DFT results

Q: What does RS-DDH give for tetragonal Ca5Bi2O2 (P4/mmm, tetragonal) (ε_biax = +3.6% in the (001) plane)?
A: The onset of strong absorption (10 per μm) is 2.034 eV, the reflectance at 589 nm is 30.27 %, the refractive index at 589 nm is 3.348, the extinction coefficient at 589 nm is 0.550, the refractive index at 193 nm is 1.238 and the extinction coefficient at 193 nm is 1.749.

Q: What does MACE-MPA-0 (machine-learned potential) give for Y2SeH4 (R-3m)?
A: The elastic constant C44 is 45.60 GPa, the Poisson's ratio (Hill average) is 0.201, the longitudinal speed of sound in a polycrystal is 5.564 km/s, the transverse speed of sound in a polycrystal is 3.405 km/s and the elastic Debye temperature is 479.7 K.

Task: estimate the LAK result for Ni3Sn (Fm-3m) (at 16 GPa).
Answer: density of states within about 0.2 eV of the Fermi level 0.614 states/eV per atom and mean Fermi velocity 5.207 10⁵ m/s

Task: estimate the r²SCAN result for cubic TiCo5 (F-43m, cubic) (ε_biax = +1.5% in the (001) plane) (remark: doubtful).
Answer: magnetic moment 1.27 μB per atom